DFT results

Compound & Space group & System & Theory & Remark & Result \\
\hline
Cr2CoGaO6 & R3 & Cd_Co, 1 in 4 & PBEsol & - & net spin moment of the cell 23 μB; largest spin moment on one atom 2.471 μB \\
TiNbPdZn & P4mm & neutral Zn-on-Nb antisite, 32-atom cell & HISS & - & density of states within about 0.4 eV of the Fermi level 0.443 states/eV per atom \\
Nb2MoN3 & P-6m2 & neutral V_Mo, 48-atom cell, from the pure elements & r2SCAN & - & defect formation energy -0.9 eV \\
Ag3Cu & P4/nmm & neutral V_Cu, 32-atom cell, Cu-rich & SOGGA & doubtful: it includes the strain energy of another functional's geometry & defect formation energy 1.1 eV \\